DFT results

Compound & Space group & System & Functional & Remark & Result & measured \\
\hline
Ru2VB & P-1, triclinic & - & DFT (r2SCAN) & - & cell volume per atom 11.4 Å^3/atom & - \\
InRu2Sb5 & Cc, monoclinic & - & r2SCAN+rVV10 & - & magnetic moment per atom 0.00 Bohr magnetons per atom & - \\
TaY2Te5 & P-1, triclinic & - & r2SCAN+rVV10 & the magnetic order is undecided & maximum local moment m_max 0.22 Bohr magnetons; magnetization 0.01 T; absolute DOS spin polarization at EF 8 %; energy advantage of parallel spin alignment over the best alternative arrangement 0.0 meV per magnetic atom & - \\
AlMgPO & P2, monoclinic & - & r2SCAN+rVV10 & - & calculated minimum direct band gap 1.36 eV & - \\
thallium gallium diselenide & C2/m, monoclinic & - & r2SCAN+rVV10 & - & formation enthalpy -0.62 eV atom⁻¹ & - \\
Fe6La4O15 & Cm, monoclinic & - & DFT (r2SCAN) & - & magnetic moment per atom 0.00 Bohr magnetons per atom & - \\
Sc4CoPd3Bi4 & P-43m & double counting: fixed, bands: pbesol, kelvin: 600 & PBEsol+DMFT at 600 K with a fixed double counting, paramagnetic & - & PM-state E_gap (DMFT) 0.0 eV; DFT+DMFT mass enhancement factor 1.25; DMFT-calculated electronic heat capacity coefficient per f.u. 21.4 mJ/(mol K²); largest long-lived local moment of the paramagnet along a single axis from dynamical mean-field theory 0.34 Bohr magnetons; largest DMFT instantaneous local moment m_inst along the spin quantisation axis 1.38 Bohr magnetons & - \\
AgPtAuO2 & P-3m1 & - & DFT (r2SCAN) & - & cell volume per atom 15.1 Å^3/atom & - \\
MoFe2O6 & P-1, triclinic & - & r2SCAN+U & - & magnetic moment per atom 0.00 Bohr magnetons per atom & - \\
PbNi2Gd3 & I4cm, tetragonal & - & DFT (r2SCAN) & - & cell volume per atom 23.0 Å^3/atom & - \\
iron ditelluride & C2/m, monoclinic & - & r2SCAN+rVV10 & - & formation enthalpy -0.03 eV atom⁻¹ & FeTe2 (ε, Pnnm): formation enthalpy = -17.3 kcal/mol (298 K) \\
KFeO2 & R3 & - & hybrid DFT (HSE06) & - & calculated minimum direct band gap 3.87 eV; D_calc 2.85 g/cm³; ΔE vs. competing phases 72 meV/atom & - \\
BiScO2 & P-1 & - & r2SCAN+rVV10 & - & D_calc 7.09 g/cm³; ΔE vs. competing phases 94 meV/atom; cohesive energy per atom 5.75 eV atom⁻¹; DOS(EF) 0.06 per eV per atom & - \\
WFeBa3N5 & Pnma, orthorhombic & - & DFT (r2SCAN) & - & maximum local moment m_max 3.19 Bohr magnetons; magnetization 0.00 T; energy advantage of parallel spin alignment over the best alternative arrangement -222 meV per magnetic atom & - \\
MnCo3O8 & Cmmm, orthorhombic & - & DFT (r2SCAN) & - & magnetic moment per atom 0.00 Bohr magnetons per atom & - \\
Ti5Zr3Fe3Li4Na9O27 & P1, triclinic & - & DFT (r2SCAN) & - & magnetic moment per atom 0.00 Bohr magnetons per atom & - \\
Ir2MnW & Pmm2, orthorhombic & double counting: fixed, bands: r2scan, kelvin: 600 & r2SCAN+DMFT at 600 K with a fixed double counting, paramagnetic & - & PM-state E_gap (DMFT) 0.0 eV; DMFT local moment m_loc on long timescales 0.96 Bohr magnetons; instantaneous on-site magnetic moment m_inst (DMFT) 2.3 Bohr magnetons & - \\
Co2Al2Si & P-3m1 & - & DFT (r2SCAN) & - & magnetic moment per atom 0.00 Bohr magnetons per atom & - \\
MnFeSi5 & Amm2 & - & DFT (r2SCAN) & - & D_calc 4.55 g/cm³; ΔE vs. competing phases 67 meV/atom; cohesive energy per atom 4.62 eV atom⁻¹; DOS(EF) 0.28 per eV per atom & - \\
PbBiFeMoO6F & Cc & - & hybrid DFT (HSE06) & - & calculated band-gap energy 1.96 eV & - \\
ZrAu2Pt2O5 & P2_1/m, monoclinic & - & DFT (r2SCAN) & - & magnetic moment per atom 0.00 Bohr magnetons per atom & - \\
V2Nb3Te4 & C2/m, monoclinic & - & DFT (r2SCAN) & - & magnetic moment per atom 0.00 Bohr magnetons per atom & - \\
Mn2IrPd5 & P4/mmm & - & DFT (r2SCAN) & - & shear modulus of elasticity 70 GPa; Young's modulus (Y) 186 GPa & - \\
La5CoGa2 & Pbam & - & PBEsol+DMFT at 600 K with a fixed double counting, paramagnetic & - & PM-state E_gap (DMFT) 0.0 eV; DFT+DMFT mass enhancement factor 1.03; DMFT-calculated electronic heat capacity coefficient per f.u. 13.4 mJ/(mol K²); instantaneous on-site magnetic moment m_inst (DMFT) 1.42 Bohr magnetons; DMFT local moment m_loc on long timescales 0.09 Bohr magnetons & - \\
SbAsS3(010) surface & P2_1/c, monoclinic & - & r2SCAN+rVV10 & - & VBM depth below vacuum 5.95 eV & - \\
InPdCoSc & P4/nmm, tetragonal & - & DFT (r2SCAN) & - & bulk modulus K 120 GPa & - \\
KCuVF7 & C2/c & - & r2SCAN+U & - & magnetic moment per atom 0.00 Bohr magnetons per atom & - \\
antifluorite dimagnesium carbide & - & - & DFT (r2SCAN) & - & formation enthalpy 0.16 eV atom⁻¹ & - \\
Y8C3N & R-3m, rhombohedral & - & r2SCAN+rVV10 & - & D_calc 4.71 g/cm³; ΔE vs. competing phases 12 meV/atom; cohesive energy per atom 5.87 eV atom⁻¹; DOS(EF) 0.50 per eV per atom & - \\
Ga5Ge2 & C2, monoclinic & - & DFT (r2SCAN) & - & magnetic moment per atom 0.00 Bohr magnetons per atom & - \\
InNiLa2O6 & P6_3/mcm, hexagonal & - & r2SCAN+U & - & D_calc 5.67 g/cm³; ΔE vs. competing phases 330 meV/atom; DOS(EF) 0.30 per eV per atom & - \\
full-Heusler SnTiCo2(221) surface & - & - & DFT (PBEsol) & - & surface energy σ 2.08 J/m2 & - \\